{"compound": "orthorhombic GeSi5W3", "space_group": "Fmm2", "method": "PET-OMat-S (machine-learned potential)", "bulk elastic modulus [GPa]": 207}
{"compound": "Hg3ZnSe2Te2", "space_group": "Cm", "method": "DFT (PBEsol)", "bulk elastic modulus [GPa]": 48}
{"compound": "Bi4Sn3GeO14", "space_group": "R-3m", "method": "SevenNet-l3i5+D3(BJ) (machine-learned potential)", "bulk elastic modulus [GPa]": 174}
{"compound": "tetragonal CoCuNi", "space_group": "I4mm", "method": "MACE-MPA-0 (machine-learned potential)", "bulk elastic modulus [GPa]": 172}
{"compound": "MgCdCaO3", "space_group": "C2/m", "method": "DFT (PBEsol)", "bulk elastic modulus [GPa]": 107}
{"compound": "InP", "method": "PBE+D4", "bulk elastic modulus [GPa]": 66, "measured": "bulk modulus = 71.1 GPa (zincblende, ultrasonic)"}
{"compound": "chalcopyrite InLiTe2", "method": "PBE+D3(BJ)", "bulk elastic modulus [GPa]": 30}
{"compound": "monoclinic Be2Cd2Mg3S8Zn", "space_group": "P2", "method": "PET-OMat-S (machine-learned potential)", "bulk elastic modulus [GPa]": 63}
{"compound": "tetragonal Cu2STe", "space_group": "P4mm", "method": "PBE+D3(BJ)", "bulk elastic modulus [GPa]": 45}
{"compound": "Y2Sc3In3N8", "space_group": "Pmm2", "method": "DFT (PBE)", "bulk elastic modulus [GPa]": 170}
{"compound": "InAl3N2As2", "space_group": "Pm", "method": "PET-MAD-S 1.6 (machine-learned potential)", "bulk elastic modulus [GPa]": 95}
{"compound": "CoNi2Sn2S2", "space_group": "C2/m", "method": "SevenNet-l3i5 (machine-learned potential)", "bulk elastic modulus [GPa]": 72}
{"compound": "cubic Se3Sr4Te", "space_group": "Pm-3m", "method": "DFT (PBEsol)", "bulk elastic modulus [GPa]": 42}
{"compound": "rhombohedral AsPSiZn", "space_group": "R3m", "method": "PET-OMat-S (machine-learned potential)", "bulk elastic modulus [GPa]": 66}
{"compound": "AlN", "space_group": "F-43m", "method": "r2SCAN meta-GGA", "bulk elastic modulus [GPa]": 210, "measured": "AlN (wurtzite, P63mc): bulk modulus = 202 GPa"}
{"compound": "orthorhombic B2FeV", "space_group": "Amm2", "method": "DFT (PBE)", "bulk elastic modulus [GPa]": 265}